DFT results

Formula & Space group & Method & ΔE relative to the P4/mmm ordered structure (8% unlike pairs) [meV per atom] \\
\hline
tetragonal MnCo₃Al₂Ga₂ & P4mm, tetragonal & MACE-MPA-0 (machine-learned potential) & -6.129 \\